DFT results

r2SCAN and r2SCAN+rVV10 gives AlCdSbSe (#160) (remark: signs depend on the cell's orientation) a Pockels coefficient (r51) of -2.85 pm/V, a Pockels coefficient (r22) of -2.74 pm/V, a Pockels coefficient (r13) of -2.71 pm/V and a Pockels coefficient (r33) of 1.57 pm/V.

HSE06 + spin-orbit coupling gives free holes in high carnegieite (AlNaSiO₄) (remark: The holes are so heavy that they may hop rather than move in bands, which the calculation assumes) a Seebeck coefficient at 300 K (doping 1e+18 per cm³) of 827 μV/K, a Seebeck coefficient at 300 K (doping 1e+19 per cm³) of 628 μV/K, a Seebeck coefficient at 300 K (doping 1e+20 per cm³) of 430 μV/K and a Seebeck coefficient at 300 K (doping 1e+21 per cm³) of 234 μV/K.